According to r2SCAN meta-GGA, MgZnO2 (Pmc21) with Mo on 12.5% of the Zn sites (2.6×10²¹ cm⁻³) (ordered alloy, periodic array of neutral dopants, at the undoped r2SCAN lattice, site symmetry m, no spin-orbit coupling) (remark: not checked against measurements; the host is distorted throughout the cell; another form is close in energy, and other methods may prefer it; the valence band edge is ill-defined) has a calculated average majority-spin Mo d-level energy in the gap above the valence-band edge of 2.04 eV, a calculated low-energy edge of the majority-spin molybdenum d level in the forbidden gap, referenced to the valence band top of 1.65 eV, a calculated top of the majority-spin-channel Mo d defect band in the gap, referenced to the VBM of 2.13 eV, an occupation of the Mo d level in the gap, majority spin of 100 % and a localization on Mo of the majority-spin Mo d level in the gap of 68 %.